Calculated properties

crystal	case	theory	remark	energy of the initial state relative to the neutral dangling bond alone, H2 in the gas and an electron at the conduction edge of Si0.75Ge0.25 [eV]	energy of the transition state relative to the neutral dangling bond alone, H2 in the gas and an electron at the conduction edge of Si0.75Ge0.25 [eV]
threefold-coordinated Si atom bonded to two O and one Si near the interface of SiO2 on Si0.75Ge0.25(110) strained to the in-plane lattice constant of Si	1.4 Å into the amorphous SiO2 from interface 1, total charge -1, reaction: Si-H + H in a bond of the channel → bare Si + H2	DFT (r2SCAN)	one path at one site in one model; the bonds that change differ from those named; the same calculation in HSE06 missed its lab check	-0.53	1.54